First-principles data

cadmium aluminum oxide (Imma) | MACE-MPA-0 (machine-learned potential) | volume per atom 11 Å^3/atom
silver thioaluminate (P4_2/m) | GGA-PBEsol | average electron effective mass 1.17 m_e
Ni3CuAl2 (P3m1), +2.4% isotropic strain within the (11-20) plane | r²SCAN | theoretical band gap E_g 0.0 eV
CoIrNiSi6 (P3m1) | GGA-PBEsol | density of electronic states g(E) within roughly 0.2 eV on either side of the Fermi level 0.241 states/eV per atom